First-principles data

Calculations on Al5Ga3Sr2 (P2) (uniaxial strain ε = -1.2% along [001]) with optB88-vdW yield a density of electronic states g(E) within roughly 0.2 eV on either side of the Fermi level of 0.217 states/eV per atom. Calculations on SnZnTi4N2 (P-6m2) (under biaxial strain of +1% in the (0001) plane) with MS2 yield a density of electronic states g(E) within roughly 0.2 eV on either side of the Fermi level of 0.532 states/eV per atom. Calculations on WNbSSe3 (P3m1) (under biaxial strain of -1% in the (0001) plane) with GFN1-xTB (tight binding) yield a density of electronic states g(E) within roughly 0.2 eV on either side of the Fermi level of 0.798 states/eV per atom, a ΔE vs. the undeformed cell of 1.802 meV/atom and an average in-plane stress (tensile positive) of -1.448 GPa. With LDA, we obtain for Al2In2Ca (Imm2) a density of electronic states g(E) within roughly 0.2 eV on either side of the Fermi level of 0.279 states/eV per atom. Calculations on AlCd2Mn (Fm-3m) with r2SCAN yield a density of electronic states g(E) within roughly 0.2 eV on either side of the Fermi level of 0.409 states/eV per atom, a ⟨vF⟩ of 7.255 10⁵ m/s, a spin polarization near the Fermi level of -3.22 % and a largest local magnetic moment (spin contribution) of 3.921 μB. With PW91, we obtain for InNiSi (I4mm) a density of electronic states g(E) within roughly 0.2 eV on either side of the Fermi level of 0.538 states/eV per atom and a ⟨vF⟩ of 7.794 10⁵ m/s. Calculations on SnSi5C2 (Cm) (under biaxial strain of +1.5% in the (001) plane) with PBE yield a density of electronic states g(E) within roughly 0.2 eV on either side of the Fermi level of 0.085 states/eV per atom, a ΔE vs. the undeformed cell of 4.788 meV/atom and an average in-plane stress (tensile positive) of 3.146 GPa. With PBEsol, we obtain for EuAl4 (I4/mmm) a density of electronic states g(E) within roughly 0.2 eV on either side of the Fermi level of 0.396 states/eV per atom and a largest local magnetic moment (spin contribution) of 6.745 μB.